Simulation summary

Sn on Si's site next to interstitial Si in diamond cubic Si in Fd-3m (net spin 1 μB at charge +1 and 0 μB at charge 0, in a metastable form at charge +1) was studied in r²SCAN (remark: one charge is never the lowest (negative U); it has rearranged away from the named sites; the pair isn't bound at some charges; such energies were too low in their lab check), where its E$_{em}$ for electron capture at q = +1 (vertical, if radiative) equals 0.14 eV and its E$_{opt}$ (vertical), hole photoionization to the valence band from charge +1 equals 0.63 eV. Within HSE, the Lu$_{\mathrm{Hf}}$ defect in monoclinic HfO$_2$ (net magnetization 1 μB (q = 0), 0 μB (q = -1)) (remark: the same atoms are lower as another defect; such energies were too low in their lab check) is found to have an E$_{em}$ for electron capture at q = 0 (vertical, if radiative) of 3.99 eV. The Ag$_{\mathrm{Si}}$ defect in 4H-SiC (Si(h) site, total magnetization 3 μ_B (q = 0) and 2 μ_B (q = -1)) was studied in DD-r2SCAN (remark: the spin is unsure; such values missed their lab check), where its E$_{em}$ for electron capture at q = 0 (vertical, if radiative) equals 1.57 eV, its vertical absorption energy for exciting an electron from the defect at charge -1 to the conduction band equals 2.11 eV, its E$_{em}$ for hole capture at q = -1 (vertical, if radiative) equals 1.39 eV and its E$_{opt}$ (vertical), hole photoionization to the valence band from charge 0 equals 1.93 eV. Within HISS, the Be$_{\mathrm{Si}}$ defect in α-quartz SiO$_2$ in P3$_2$21, no. 154 (net magnetization 1 μB (q = +1), 0 μB (q = 0)) (remark: the same atoms are lower as another defect; the spin is unsure; such values missed their lab check) is found to have an E$_{em}$ for electron capture at q = +1 (vertical, if radiative) of 6.07 eV and an E$_{opt}$ (vertical), hole photoionization to the valence band from charge +1 of 2.90 eV. Within HSE, the C$_{\mathrm{i}}$ defect in β-Si$_3$N$_4$ in P6$_3$/m, no. 176 (overall spin moment 1 μB when the defect charge is -1, 0 μB when it is -2, metastable arrangement when it is -1) (remark: such energies were too low in their lab check) is found to have an E$_{em}$ for electron capture at q = -1 (vertical, if radiative) of 1.47 eV, a vertical absorption energy for exciting an electron from the defect at charge -2 to the conduction band of 4.17 eV, an E$_{em}$ for hole capture at q = -2 (vertical, if radiative) of 1.60 eV and an E$_{opt}$ (vertical), hole photoionization to the valence band from charge -1 of 4.30 eV. Os on Ga's site in wurtzite GaN in P63mc (net spin 2 μB at charge +3 and 1 μB at charge +2) was studied in HISS (remark: such values missed their lab check), where its E$_{em}$ for electron capture at q = +3 (vertical, if radiative) equals 2.87 eV and its E$_{opt}$ (vertical), hole photoionization to the valence band from charge +3 equals 1.19 eV. The Vac$_{\mathrm{Ga}}$ defect in monoclinic Ga$_2$O$_3$ (Ga sublattice position coordinated by 4 O atoms, mean separation 1.84 Å, total spin magnetization 2 μB (charge state +1), 1 μB (charge state 0)) was studied in HSE (remark: the same atoms are lower as another defect; one charge is never the lowest (negative U); the host also self-traps holes; such energies were too low in their lab check), where its E$_{em}$ for hole capture at q = 0 (vertical, if radiative) equals 0.39 eV and its E$_{opt}$ (vertical), hole photoionization to the valence band from charge +1 equals 3.07 eV. Within DD-r2SCAN, the Fe$_{\mathrm{i}}$ defect in zinc-blende SiGe in F-43m, no. 216 (ordered alloy, total magnetic moment 3 μB for q = +1 and 2 μB for q = 0) (remark: such values missed their lab check) is found to have an E$_{em}$ for electron capture at q = +1 (vertical, if radiative) of 0.53 eV, a vertical absorption energy for exciting an electron from the defect at charge 0 to the conduction band of 0.76 eV, an E$_{em}$ for hole capture at q = 0 (vertical, if radiative) of 0.34 eV and an E$_{opt}$ (vertical), hole photoionization to the valence band from charge +1 of 0.57 eV.